First-principles data

When silicon containing 2×10¹³ aluminum atoms/cm³ and strained by +0.3% is calculated with VASP (PBEsol), the binding energy is 41.5 meV and the rms radius is 2.63 nm. When lithium chlorate (LiClO3) (C2/m) is calculated with r2SCAN+rVV10, the magnetic moment is 0.00 μB/atom. When Ag2Br10Ca3K2 (C2/m) is calculated with r2SCAN+rVV10, the formation energy is -1.78 eV/atom. We ran PET-MAD, on a structure that it relaxed and DFT didn't on IrMgP(112) surface (Pnma) and found that its adsorption energy of H by a learned potential, which relaxed the structure is -0.48 eV, its adsorption energy of OH by a learned potential, which relaxed the structure is -1.28 eV and its adsorption energy of H less that of OH by a learned potential, which relaxed the structure is 0.80 eV. When PTcZr(11-21) surface (P-62m) is calculated with RPBE (remark: on the ZrP side of (11−21), nearest to Tc), the barrier to splitting gaseous N2 in RPBE is 0.39 eV, the barrier to splitting adsorbed N2 in RPBE is 0.87 eV, the transition-state energy for splitting N2 in RPBE is 0.39 eV and the energy of N2's fragments side by side in RPBE is -1.22 eV. When EuHfP2 (R-3m) is calculated with r2SCAN meta-GGA, the largest atomic moment is 6.63 μB, the magnetisation is 0.00 T, the size of the spin polarisation at Fermi level is 0.0 % and the lead of parallel spins over the best other order is -7 meV per magnetic atom. When CaNi4Y (F-43m) is calculated with r2SCAN meta-GGA, the volume is 15.0 Å³/atom. We ran r2SCAN+rVV10 on the (110) surface of La2IrAu (Fm-3m) and found that its work function is 2.82 eV. We ran r2SCAN meta-GGA on CuLiSb(110) surface (F-43m) and found that its surface energy is 0.82 J/m2. We ran a learned potential, which relaxed it where DFT didn't on Ba4O5Zn (Cmcm) and found that its volume, as a learned potential alone relaxes it is 19.11 Å³ per atom, its formation energy, as a learned potential alone relaxes it is -2.633 eV per atom and its energy above rivals, as a learned potential alone relaxes it is 60 meV per atom. We ran our DFT code (r2SCAN) on aluminum-doped 4H-SiC with a doping concentration of 10^20.2 cm⁻³, annealed at 1200 °C after growth at 2150 °C, an anion share of 1 and a hydrogen pressure of 10^−1 bar (remark: hydrogen from H2 or its compound with the anion, whichever gives it the lower chemical potential) and found that its log10 of the holes per cm³ is 19.77, its log10 of the compensating charge per cm³ is 15.71 and its supersaturation is -0.431 eV. We ran r2SCAN meta-GGA on the (111) surface of B2 ScMg (Pm-3m) and found that its work function is 3.20 eV.